[PBEsol] BiGaPt₂Zr₂ (space group No. 122), +2% (110) biaxial strain: directionally averaged hole effective mass (harmonic mean) = 0.418 mₑ, energy relative to the unstrained structure = 11.27 meV atom⁻¹, average of the two in-plane principal stresses (tension taken as positive) = 4.160 GPa
[r2SCAN] ordered Nb₃Al₀.₅Ga₀.₅ (space group No. 200): ΔH_f = -0.24 eV/atom
[vdW-DF-cx] AlNaSi (space group No. 129): lowest zone-center optical phonon frequency (negative if imaginary) = 117.3 cm^-1
[SevenNet-l3i5 (machine-learned potential)] CuEuSCl (space group No. 129): stiffness matrix element C11 = 45.47 GPa, stiffness matrix element C12 = 43.68 GPa, stiffness matrix element C13 = 35.35 GPa, stiffness matrix element C33 = 60.36 GPa, stiffness matrix element C44 = -142.9 GPa
[r2SCAN] In₃Ag₂Ni (space group No. 156): ΔH_f = 0.14 eV/atom
[r2SCAN] LaPS (space group No. 62), +3% strain along the [100] axis, no transverse cell relaxation: electron effective mass m* = 0.36 mₑ
[r2SCAN+rVV10] C₂H₆Te₂ (space group No. 19): calculated E_g^dir = 2.449 eV
[r2SCAN] Co₂O (space group No. 58), in the Co₂N lattice: density of states within about 0.4 eV of the Fermi energy = 0.731 states/eV per atom, spin polarisation in the vicinity of the Fermi level = -89.51 %, largest on-site spin moment = 1.977 μ_B
[HSE06] AlGaFe (space group No. 107), at p = 2 GPa: calculated energy band gap = 0.95 eV
[r2SCAN] titanite-type CaGe2O5 (space group C2/c), at 4 GPa: largest Ca–ligand distance in the first coordination shell = 2.503 Å, volumetric strain = -2.756 %
[GLLB-SC] Sr2CaSe3 (space group Cmcm), +3.38% shear strain between [001] and [010]: calculated E_g^dir = 3.854 eV
[MACE-MPA-0 (machine-learned potential)] CrZn₃O₆ (space group No. 146): stiffness matrix element C11 = 194.1 GPa, stiffness matrix element C12 = 123.4 GPa, stiffness matrix element C13 = 85.40 GPa, stiffness matrix element C33 = 193.8 GPa, stiffness matrix element C44 = 15.51 GPa
[PBEsol] Ni4BSi (space group P4/mmm): lowest zone-center optical phonon frequency (negative if imaginary) = 153.2 cm^-1
[LDA] SnBiS (space group C2/m): calculated energy band gap = 0.00 eV
[vdW-DF-cx] SnAg₅Sb (space group No. 123), in the Pt₅SnSb lattice: density of states within about 0.2 eV of the Fermi energy = 0.285 states/eV per atom
[HSE06] AgBaPO₄ (space group No. 82): calculated energy band gap = 4.19 eV
[WC] Al4PAs3 (space group Amm2): volume per atom = 22.3 Å3/atom
[HSE06] Nb₂CSb MAX phase (space group No. 194): volume per atom = 15.6 Å3/atom
[SCAN+rVV10] BiPbSe₂F (space group No. 129): onset energy of strong light absorption (abs. coeff. 10/μm) = 1.092 eV, reflectance (589 nm) = 49.74 %, index of refraction at 589 nm = 3.078, k at 589 nm = 2.805, index of refraction at 193 nm = 1.124, k at 193 nm = 1.779
[OFR2] Sc₅S₆ (space group No. 12): density of states within about 0.4 eV of the Fermi energy = 0.421 states/eV per atom
[PBEsol] ordered Al₀.₅Ga₀.₅N (space group No. 156): static dielectric constant = 9.4
[PET-OMat-S (machine-learned potential)] Ta₄V₂C₃N₃ (space group No. 156): lowest zone-center optical phonon frequency (negative if imaginary) = 58.58 cm^-1
[vdW-DF3-opt2] BiZnPTe (space group R-3m), +1% biaxial strain in the (0001) plane: calculated energy band gap = 0.38 eV
[PBEsol] Ba3FeNb2O9 (space group P-3m1): volume per atom = 13.4 Å3/atom